Calculated properties

pristine tantalum (110) substrate, B atom (in B2H4; bonded to 2 H and B, and to 3 Ta of the surface; one of 2 alike) of reacted B2H6 (split into 2 × BH2 (on Ta) and 2 × H (on Ta)), coverage 0.81 × 10¹⁴ cm⁻² / PBEsol ΔSCF on r2SCAN+rVV10 geometries (remark: not checked against measurements; other products may be lower) / work-function-corrected B 1s BE shift (adsorbate-free surface Φ added) relative to B bonded to 4 H and B in gas-phase B2H6 -4.02 eV
α-beryllium oxide, vacancy–nitrogen complex (Va_O–N_O), in the lowest-energy configuration along its migration path / r²SCAN (remark: a rival form or path lies close; not checked against measurements) / relaxation volume in charge state -1 with the Fermi level at the valence band maximum 1.1 Å3 / relaxation volume in charge state -1 with the Fermi level at the conduction band minimum -6.8 Å3
the reaction CoCp(CO)2* → CoCp(CO)* + CO* on Co/Si-terminated CoSi2(110) / harmonic transition-state theory on optB88-vdW//rev-vdW-DF2 (remark: the same calculation in rev-vdW-DF2 missed its lab check on barriers; it probably has a faster way to split) / log10 of the forward rate constant in s⁻¹ at 200 °C 9.6 / log10 of the forward rate constant in s⁻¹ at 300 °C 10.2 / log10 of the forward rate constant in s⁻¹ at 400 °C 10.6 / log10 of the reverse rate coefficient in s⁻¹ per surface site at 300 °C, for unit coverages of the reacting species -0.5 / log10 of the reaction probability per incident gas molecule at 300 °C 0.0
originally adsorbate-free (001) facet of anatase TiO2 after an uptake of 10.9 HF per nm², reaction HF(g) → HF(surface, split or whole), in-plane supercell area: 1.28 nm2 / r2SCAN+rVV10 (remark: not checked against measurements; a rebuilt layer, which a real surface needn't reach; the starting surface has a lower form) / coverage-averaged reaction energy, 0 → this coverage -1.50 eV / average ΔE of reaction over the coverage range from 7.0 per nm² to the present coverage -1.09 eV
clean (001) face of TiSi2 in the C54 structure, C atom (bonded to N and 3 C; C-N 1.44 Å, C-C 1.54 Å) of intact adsorbed W(NtBu)2(NMe2)2, coverage 0.64 × 10¹⁴ cm⁻² / RPBE ΔSCF on r2SCAN+rVV10 geometries (remark: its lab check passed, but had no case like this; the thin slab distorts; the surface is metastable, as it has a lower form; partly dissociated, with a bond stretched by over 18%; a bond of the surface opens) / BE(C 1s) relative to the Fermi edge with single-line experimental calibration 286.22 eV
unsupported 6-cation-layer Hf0.5Zr0.5O2 (001) slab cleaved from the monoclinic P21/c phase, alternate Hf and Zr planes, 2×1 cell, no passivation, 1 Mg for Hf and 1 V_O per 53 Å² of cell area, dopants in the innermost layers / r2SCAN+rVV10 (remark: not checked against measurements) / layer-resolved mean bond-vector change on doping, cation layer 1 from the higher-E_vac face of the pristine film 0.25 Å / layer-resolved mean bond-vector change on doping, cation layer 2 from the higher-E_vac face of the pristine film 0.32 Å / layer-resolved mean bond-vector change on doping, cation layer 3 from the higher-E_vac face of the pristine film 0.49 Å / layer-resolved mean bond-vector change on doping, cation layer 4 from the higher-E_vac face of the pristine film 0.24 Å / layer-resolved mean bond-vector change on doping, cation layer 5 from the higher-E_vac face of the pristine film 0.09 Å / layer-resolved mean bond-vector change on doping, cation layer 6 from the higher-E_vac face of the pristine film 0.05 Å
hydroxylated monoclinic HfO2(-111) surface bearing 2.3 terminal OH and 2.3 bridging OH per nm², reaction O-H* + AsCl3 → O-AsCl2* + HCl (first ligand exchange), computational cell spanning 1.31 nm^2 / HSE06-D3(BJ)//r2SCAN+rVV10 (remark: not checked against measurements; the reference surface relaxed to a lower form; the surface rearranged as it relaxed) / final-state energy with the by-product desorbed, referenced to the isolated reactants -0.89 eV / energy of the separated products relative to the separated reactants for the best site identified -1.00 eV / ΔE (separated reactants → adsorbed products, before desorption) -1.32 eV / desorption energy of the gas-phase product 0.43 eV
As2Se3 in C2/m, Te on Se's site, on the 4i site with 3 As neighbours at a mean 2.62 Å, with the pure elements as reservoirs / r2SCAN+rVV10 with HSE06 band edges (remark: a lower state may be missing; not checked against measurements) / formation energy (EF = Eg/2) 0.17 eV / most stable charge state with the Fermi level at midgap 0.00 e
amorphous SiO2 slab bearing 4.1 OH per square nanometer of surface, band of the bend of OH bonded to Si (mixed with the motion of the slab's own bonds; the higher in wavenumber of 2 such; one mode per cell) at the reacting site before the step O-H* + Si2Cl6 → O-Si(SiCl3)Cl2* + HCl (SiCl3 = trichlorosilyl), slab model with a cell area of 1.5 nm² / r2SCAN+rVV10 (remark: one small patch, and a learned potential made the glass; less sure, as it couples to atoms that were held) / contrib. of named motion to band 66 %
InGaZnO4 (amorphous), nearest metal to an H on metal at an O vacancy holding one H (charge -1; with two electrons trapped on metals) / HSE06 ΔSCF on r2SCAN geometries (remark: not checked against measurements; a learned potential made the glass; most sites may ionize in a larger cell; some sites aren't minima in HSE06; some sites include a lasting rearrangement of the glass; most sites are probably less stable than at charge +1) / Ga 2p ΔBE spread (1σ over the 24 selected sites that are Ga) 0.22 eV
ZnF2(110), ligand transfer F* + SiBr4 → Br* + SiFBr3, which hands Br to a top Zn atom (originally bonded to 5 F), 1.65 nm² cell / rev-vdW-DF2//r2SCAN+rVV10 (remark: not checked against measurements) / adsorption energy before reaction (negative if bound) -0.71 eV / energy change of reaction, separated reactants to products after desorption -0.92 eV / reaction energy before product desorption, relative to the separated reactants -1.06 eV / product desorption energy 0.14 eV
OsAl in Pm-3m, hafnium impurity atoms dissolved, chemical-potential range limited by precipitation of the pure elements or by vacancies forming spontaneously, without other compounds as competing phases / optB86b-vdW on r2SCAN geometries (remark: the same calculation in r2SCAN missed its lab check) / activation energy for Al-vacancy-mediated diffusion at equilibrium under Os-rich conditions, referenced to the most stable site 6.18 eV / Al-rich equilibrium activation enthalpy of diffusion via V_Al, with its most stable site as the zero of energy 7.15 eV